First-principles data

When octalithium plumbate (Li8PbO6) (R-3) ([0001] axis strained uniaxially by -0.8%) is calculated with PBE (remark: doubtful), the directionally averaged hole effective mass (harmonic mean) is 1.560 mₑ.
We ran PBEsol on Ruddlesden–Popper Ba3Sn2O7 (remark: doubtful) and found that its directionally averaged hole effective mass (harmonic mean) is 2.091 mₑ.
When ordered Ga0.5Al0.5As (P3m1) ((0001) biaxial strain, ε = -1.5%) is calculated with PBEsol, the directionally averaged hole effective mass (harmonic mean) is 0.171 mₑ, the strain energy Es is 5.488 meV/atom and the average of the two in-plane principal stresses (tension taken as positive) is -2.574 GPa.
When GeSi5C6 (P3m1) (at the lattice parameters of SnSi5C6) is calculated with LDA, the directionally averaged hole effective mass (harmonic mean) is 0.586 mₑ.
We ran GLLB-SC on Ta3VO10 (Pm) (remark: doubtful) and found that its directionally averaged hole effective mass (harmonic mean) is 2.690 mₑ.
We ran PBEsol on beta-lutetium pyrosilicate (at the lattice parameters of Sc2Si2O7) and found that its directionally averaged hole effective mass (harmonic mean) is 3.106 mₑ.
When ordered W0.5Mo0.5SSe (P-6m2) is calculated with GFN1-xTB (tight binding) (remark: doubtful: it relaxed to a cell whose proportions differ from the given one's by over 8%), the directionally averaged hole effective mass (harmonic mean) is 1.087 mₑ, the VRH shear modulus G is 33.04 GPa, the modulus of elasticity (Hill average) is 82.71 GPa, the elastic tensor component C11 is 166.1 GPa and the elastic tensor component C12 is 30.75 GPa.
We ran PBEsol on YScAlN3 (Imm2) ([001] axis strained uniaxially by -1.2%) and found that its directionally averaged hole effective mass (harmonic mean) is 0.410 mₑ, its strain energy Es is 2.004 meV/atom and its longitudinal stress in uniaxial tension (+) or compression (−) is -4.622 GPa.
We ran PBE+D3(BJ) on InAlO3 (R32) (-0.5% biaxial strain in the (0001) plane) (remark: doubtful) and found that its directionally averaged hole effective mass (harmonic mean) is 1.683 mₑ.
When ordered YIn0.5Ga0.5O3 (P-6m2) (P = 6 GPa) is calculated with PBEsol, the directionally averaged hole effective mass (harmonic mean) is 1.112 mₑ.
When K2AuCl3 (P-3m1) is calculated with PBE (remark: doubtful), the directionally averaged hole effective mass (harmonic mean) is 1.540 mₑ.
We ran PBE on Cs3ZnCl5 (I4/mcm) (remark: doubtful) and found that its directionally averaged hole effective mass (harmonic mean) is 2.237 mₑ.
We ran PBEsol on Y2NBr3 (Ibam) (P = 1.5 GPa) and found that its directionally averaged hole effective mass (harmonic mean) is 0.596 mₑ.
When lanthanum scandate (LaScO3) (P21/m) (at the lattice parameters of LaYO3) is calculated with PBEsol (remark: doubtful), the directionally averaged hole effective mass (harmonic mean) is 2.168 mₑ.
When YSc2InN4 (Pmm2) (-1% biaxial strain in the (001) plane) is calculated with WC, the directionally averaged hole effective mass (harmonic mean) is 0.435 mₑ.
We ran r²SCAN+rVV10 on Zn2GeO3 (P3m1) and found that its directionally averaged hole effective mass (harmonic mean) is 1.857 mₑ.